Calculated properties

Crystal & Symmetry & Case & Theory & Remark & Result \\
\hline
cubic BN & - & substitutional Cu on the B site, 1 in every 27 substituted & PBEsol+DMFT & - & largest lasting magnetic moment of any d shell in the paramagnetic regime 0.063 μ_B; maximum short-time (τ = 0) d-shell moment 0.497 μ_B \\
rhombohedral ScCuO₂ & - & molybdenum dopant on a scandium site (Mo_Sc), on 1 of 7 sublattice sites & PBEsol+DMFT & - & largest lasting magnetic moment of any d shell in the paramagnetic regime 2.705 μ_B; maximum short-time (τ = 0) d-shell moment 2.887 μ_B \\
cadmoselite (CdSe) & - & manganese dopant on a cadmium site (Mn_Cd), on 1 of 18 sublattice sites & PBEsol+DMFT & - & largest lasting magnetic moment of any d shell in the paramagnetic regime 4.818 μ_B; maximum short-time (τ = 0) d-shell moment 4.837 μ_B \\
FePt₃ & P4/mmm & - & PBEsol+DMFT & - & largest lasting magnetic moment of any d shell in the paramagnetic regime 2.875 μ_B; maximum short-time (τ = 0) d-shell moment 3.022 μ_B \\
Cs₂KNiF₆ & Fm-3m & - & PBEsol+DMFT & - & largest lasting magnetic moment of any d shell in the paramagnetic regime 2.804 μ_B; maximum short-time (τ = 0) d-shell moment 2.834 μ_B \\
NbMoO₅ & P4/nmm & - & PBEsol+DMFT & - & largest lasting magnetic moment of any d shell in the paramagnetic regime 0.367 μ_B; maximum short-time (τ = 0) d-shell moment 1.591 μ_B; mass enhancement factor 1.322 \\
B-V₂O₅ & C2/c & rhenium dopant on a vanadium site (Re_V), on 1 of 8 sublattice sites & PBEsol+DMFT & - & largest lasting magnetic moment of any d shell in the paramagnetic regime 0.772 μ_B; maximum short-time (τ = 0) d-shell moment 1.595 μ_B \\
FeCo₃PtNi₃ & R-3m & neutral missing iron atom (v_Fe), supercell size: 32 atoms & PBEsol+DMFT & - & largest lasting magnetic moment of any d shell in the paramagnetic regime 2.615 μ_B; maximum short-time (τ = 0) d-shell moment 2.816 μ_B \\
Ba2LaRuO6 & P-1 & - & PBEsol+DMFT & not the ground state & largest lasting magnetic moment of any d shell in the paramagnetic regime 2.407 μ_B; maximum short-time (τ = 0) d-shell moment 2.717 μ_B \\
V₂MnSn₃Si₃ & C2 & - & PBEsol+DMFT & - & largest lasting magnetic moment of any d shell in the paramagnetic regime 1.133 μ_B; maximum short-time (τ = 0) d-shell moment 2.275 μ_B; mass enhancement factor 1.807 \\
HfZrNb₂Sn₂ & Fmm2 & - & PBEsol+DMFT & - & largest lasting magnetic moment of any d shell in the paramagnetic regime 0.113 μ_B; maximum short-time (τ = 0) d-shell moment 1.725 μ_B; mass enhancement factor 1.063 \\
Lu2Cr2CSi2 & Fmmm & - & PBEsol+DMFT & - & largest lasting magnetic moment of any d shell in the paramagnetic regime 0.432 μ_B; maximum short-time (τ = 0) d-shell moment 1.943 μ_B; mass enhancement factor 1.296 \\